First-principles data

## Au₃Hf₂ (space group P4/nmm, #129), (101) surface, 10.2 Å film
DFT-r2SCAN results
mean NN distance: 2.788 Å
geometric slab thickness excluding atomic radii: 9.441 Å
shortest interatomic contact: 2.700 Å

## rhombohedral IKO₃ (space group R3m, #160), (112̄0) surface, 6.2 Å film
DFT-r2SCAN results
mean NN distance: 1.987 Å
geometric slab thickness excluding atomic radii: 4.938 Å
shortest interatomic contact: 1.798 Å

## AgGeSc (space group P6̄2m, #189), (101̄0) surface, 19.7 Å film
DFT-r2SCAN results
mean NN distance: 2.692 Å
geometric slab thickness excluding atomic radii: 18.16 Å
shortest interatomic contact: 2.597 Å

## Cu₅Pt₆Sb, slab cut parallel to the (001) plane, about 12 Å thick (on the ordered crystal's own axes), with Au for the outermost Cu
DFT-PBEsol results
mean NN distance: 2.624 Å
vertical height h between the lowest and highest atoms: 11.00 Å
distance from a substituent to the closest unsubstituted atom of the slab: 2.685 Å

## Fe₂MnNi₂Pt (space group P4mm, #99), (110) surface, 7.4 Å film
DFT-PBEsol results
remark: not the ground state
mean NN distance: 2.447 Å
geometric slab thickness excluding atomic radii: 6.173 Å
shortest interatomic contact: 2.376 Å

## Ca2MgPt2 (space group Immm), (100) surface, 4.3 Å film
DFT-r2SCAN results
mean NN distance: 2.669 Å
geometric slab thickness excluding atomic radii: 3.413 Å
shortest interatomic contact: 2.529 Å

## HfN₄NbZr₂ (space group R3̄m, #166), (112̄0) surface, 8.0 Å film
DFT-r2SCAN results
mean NN distance: 2.151 Å
geometric slab thickness excluding atomic radii: 6.385 Å
shortest interatomic contact: 2.091 Å

## Ca₂Rh₂Sb (space group C2/c, #15), (100) surface, 14.4 Å film
DFT-PBEsol results
mean NN distance: 2.726 Å
geometric slab thickness excluding atomic radii: 12.50 Å
shortest interatomic contact: 2.543 Å

## lithium metatitanate (space group C2/c, #15), (010) surface, 4.3 Å film
DFT-r2SCAN results
mean NN distance: 1.901 Å
geometric slab thickness excluding atomic radii: 3.632 Å
shortest interatomic contact: 1.768 Å

## HfMoZnZr (space group P4mm, #99), (110) surface, 7.1 Å film
DFT-r2SCAN results
mean NN distance: 2.797 Å
geometric slab thickness excluding atomic radii: 4.817 Å
shortest interatomic contact: 2.741 Å

## CuSc₃ (space group Pnma, #62), (001) surface, 9.0 Å film
DFT-r2SCAN results
mean NN distance: 2.618 Å
geometric slab thickness excluding atomic radii: 8.441 Å
shortest interatomic contact: 2.535 Å

## In₂MgPdPt₂Zr₃ (space group Amm2, #38), (010) surface, 6.5 Å film
DFT-r2SCAN results
mean NN distance: 2.707 Å
geometric slab thickness excluding atomic radii: 4.841 Å
shortest interatomic contact: 2.580 Å

## BaCoSi₂ (space group Pmmn, #59), (100) surface, 7.7 Å film
DFT-r2SCAN results
mean NN distance: 2.531 Å
geometric slab thickness excluding atomic radii: 6.803 Å
shortest interatomic contact: 2.246 Å

## Pt₄Ru₅ (space group I4/mmm, #139), (001) surface, 7.6 Å film
DFT-r2SCAN results
mean NN distance: 2.561 Å
geometric slab thickness excluding atomic radii: 5.746 Å
shortest interatomic contact: 2.496 Å

## Sb₂SnTi₆, slab cut parallel to the (101̄0) plane, about 12 Å thick (on the ordered crystal's own axes), with Zr for the outermost Ti
DFT-PBEsol results
mean NN distance: 2.739 Å
vertical height h between the lowest and highest atoms: 10.99 Å
distance from a substituent to the closest unsubstituted atom of the slab: 2.916 Å

## Rh₂Sn₃ (space group P6₃/mmc, #194), (112̄0) surface, 4.2 Å film
DFT-r2SCAN results
mean NN distance: 2.600 Å
geometric slab thickness excluding atomic radii: 2.384 Å
shortest interatomic contact: 2.598 Å